DFT results

We ran PET-OMat-S (machine-learned potential) on ordered In<sub>0.6</sub>Al<sub>0.4</sub>P in P4/mmm, No. 123 and found that its lowest q = 0 optical phonon frequency ν<sub>opt</sub> (minus sign if imaginary) is 19.17 cm⁻¹.
When Y5HfN6 in C2/m is calculated with GGA-PBEsol, the lowest q = 0 optical phonon frequency ν<sub>opt</sub> (minus sign if imaginary) is 129.3 cm⁻¹.
We ran SevenNet-l3i5 (machine-learned potential) on Ni2Cu5 in C2/c and found that its lowest q = 0 optical phonon frequency ν<sub>opt</sub> (minus sign if imaginary) is 105.3 cm⁻¹.
We ran MACE-MPA-0 (machine-learned potential) on PbB<sub>2</sub>SnO<sub>6</sub> in R-3, No. 148 and found that its lowest q = 0 optical phonon frequency ν<sub>opt</sub> (minus sign if imaginary) is 78.50 cm⁻¹.
We ran PET-OMat-S (machine-learned potential) on In<sub>5</sub>Fe<sub>2</sub>Zr in I4/mmm, No. 139 and found that its lowest q = 0 optical phonon frequency ν<sub>opt</sub> (minus sign if imaginary) is -25.21 cm⁻¹.
We ran r²SCAN on MnCo2Fe9 in P4/mmm (remark: doubtful: it relaxed to a cell whose proportions differ from the given one's by over 8%) and found that its lowest q = 0 optical phonon frequency ν<sub>opt</sub> (minus sign if imaginary) is 71.27 cm⁻¹.
When NiAu<sub>9</sub>Ta<sub>2</sub> in P4/mmm, No. 123 is calculated with r²SCAN, the lowest q = 0 optical phonon frequency ν<sub>opt</sub> (minus sign if imaginary) is -44.54 cm⁻¹.
We ran PET-OMAD-S (machine-learned potential) on Sn<sub>6</sub>PdCa in P4/mmm, No. 123 and found that its lowest q = 0 optical phonon frequency ν<sub>opt</sub> (minus sign if imaginary) is 27.46 cm⁻¹.
We ran SevenNet-l3i5 (machine-learned potential) on AgUSi in P6<sub>3</sub>/mmc, No. 194 and found that its lowest q = 0 optical phonon frequency ν<sub>opt</sub> (minus sign if imaginary) is 28.95 cm⁻¹.
We ran PET-OMat-S (machine-learned potential) on Co4CuRhAl2 in Cmmm, no. 65 and found that its lowest q = 0 optical phonon frequency ν<sub>opt</sub> (minus sign if imaginary) is 72.12 cm⁻¹.
We ran PET-MAD-S 1.6 (machine-learned potential) on HgBeGe<sub>2</sub>As<sub>4</sub> in I-42m, No. 121 and found that its lowest q = 0 optical phonon frequency ν<sub>opt</sub> (minus sign if imaginary) is 56.28 cm⁻¹.
When Fe5GaZn2 in P4/mmm is calculated with SevenNet-0 (machine-learned potential), the lowest q = 0 optical phonon frequency ν<sub>opt</sub> (minus sign if imaginary) is 68.78 cm⁻¹.